{"compound": "an adlayer of (CH3)3CN on Si-terminated hexagonal MoSi2(10-11)", "system": "1.78 nm² cell", "method": "RPBE//rev-vdW-DF2", "remark": "not checked against measurements; the surface itself rearranges", "adsorbate formation energy, averaged over all adsorbates at 5.6/nm², with respect to CH4(g), NH3(g) and H2(g) [eV]": 6.32}
{"compound": "SiCl adlayer on the Ni/Si-terminated NiSi(111) surface", "system": "1.16 nm² cell", "method": "RPBE//rev-vdW-DF2", "remark": "not checked against measurements; the surface itself rearranges", "adsorbate formation energy, averaged over all adsorbates at 5.2/nm², with respect to SiH4(g), HCl(g) and H2(g) [eV]": -0.91}
{"compound": "ruthenium (10-15) substrate carrying an adsorbed layer of atomic aluminum", "system": "1.35 nm² cell", "method": "RPBE//rev-vdW-DF2", "remark": "not checked against measurements", "adlayer formation energy per adsorbate at 0.7/nm², with bulk Al as the reference state [eV]": -1.61, "adlayer formation energy per adsorbate at 3.0/nm², with bulk Al as the reference state [eV]": -1.64, "adlayer formation energy per adsorbate at 5.9/nm², with bulk Al as the reference state [eV]": -1.63, "adlayer formation energy per adsorbate at 11.8/nm², with bulk Al as the reference state [eV]": -1.37, "adlayer formation energy per adsorbate at 14.8/nm², with bulk Al as the reference state [eV]": -1.13, "adlayer formation energy per adsorbate at 17.7/nm², with bulk Al as the reference state [eV]": -0.93}
{"compound": "layer of adsorbed CH3O on silicon-terminated CoSi2 (111)", "system": "1.12 nm² cell", "method": "optB88-vdW//rev-vdW-DF2", "remark": "not checked against measurements; the surface itself rearranges; the thin slab's top layer has slid", "adsorbate formation energy, averaged over all adsorbates at 6.3/nm², with respect to CH4(g), H2O(g) and H2(g) [eV]": -0.01, "adsorbate formation energy, averaged over all adsorbates at 8.1/nm², with respect to CH4(g), H2O(g) and H2(g) [eV]": -0.03, "adsorbate formation energy, averaged over all adsorbates at 9.0/nm², with respect to CH4(g), H2O(g) and H2(g) [eV]": 0.13, "adsorbate formation energy, averaged over all adsorbates at 9.9/nm², with respect to CH4(g), H2O(g) and H2(g) [eV]": 0.22}
{"compound": "an adlayer of atomic H on Ir(211)", "system": "1.09 nm² cell", "method": "optB88-vdW//rev-vdW-DF2", "mean reaction energy per adsorbate for forming the adlayer from H2(g), at 16.4 nm⁻² [eV]": -0.45, "mean reaction energy per adsorbate for forming the adlayer from H2(g), at 20.1 nm⁻² [eV]": -0.42, "mean reaction energy per adsorbate for forming the adlayer from H2(g), at 21.9 nm⁻² [eV]": -0.42, "mean reaction energy per adsorbate for forming the adlayer from H2(g), at 23.8 nm⁻² [eV]": -0.38}
{"compound": "SiH3-covered Mo(111)", "system": "1.2 nm² cell", "method": "optB88-vdW//rev-vdW-DF2", "remark": "lies above a mixture of thinner and denser layers in rev-vdW-DF2", "E_form per adsorbate (mean, 1.7 nm⁻², reference states SiH4(g), H2(g)) [eV]": -2.45, "E_form per adsorbate (mean, 2.5 nm⁻², reference states SiH4(g), H2(g)) [eV]": -2.53, "E_form per adsorbate (mean, 3.3 nm⁻², reference states SiH4(g), H2(g)) [eV]": -2.60, "E_form per adsorbate (mean, 4.2 nm⁻², reference states SiH4(g), H2(g)) [eV]": -2.62}
{"compound": "an adlayer of Me-amd on Rh(111)", "system": "1.57 nm² cell, Me-amd: N,N'-dimethylacetamidinate", "method": "r2SCAN+rVV10//rev-vdW-DF2", "remark": "not checked against measurements; a forced packing, past saturation; the slab's lower magnetic state isn't used", "adsorbate formation energy, averaged over all adsorbates at 4.5/nm², with respect to CH4(g), NH3(g) and H2(g) [eV]": 4.41}
{"compound": "SiCl adlayer on Si-terminated C54-TiSi2(111)", "system": "1.36 nm² cell", "method": "rev-vdW-DF2", "remark": "not checked against measurements", "adsorbate formation energy, averaged over all adsorbates at 0.7/nm², with respect to SiH4(g), HCl(g) and H2(g) [eV]": -1.02, "adsorbate formation energy, averaged over all adsorbates at 7.3/nm², with respect to SiH4(g), HCl(g) and H2(g) [eV]": -1.25}
{"compound": "adlayer of atomic W on W(110)", "system": "1.14 nm² cell", "method": "r2SCAN+rVV10//rev-vdW-DF2", "remark": "not checked against measurements; lies above a mixture of thinner and denser layers in rev-vdW-DF2", "adlayer formation energy per adsorbate at 3.5/nm², with bulk W as the reference state [eV]": 0.99, "adlayer formation energy per adsorbate at 5.3/nm², with bulk W as the reference state [eV]": 0.89, "adlayer formation energy per adsorbate at 7.0/nm², with bulk W as the reference state [eV]": 0.62, "adlayer formation energy per adsorbate at 8.8/nm², with bulk W as the reference state [eV]": 0.56, "adlayer formation energy per adsorbate at 10.5/nm², with bulk W as the reference state [eV]": 0.37, "adlayer formation energy per adsorbate at 12.3/nm², with bulk W as the reference state [eV]": 0.23}